Computed values

DFT-PBEsol predicts that monoclinic Rb3TaSeTe3 (Cm) (Cm order with 47% unlike pairs) has a formation energy of -0.81 eV/atom.
TM gives BaCuZn2 (Cmcm) (remark: doubtful: it includes the strain energy of another functional's geometry) a formation energy of -0.09 eV/atom.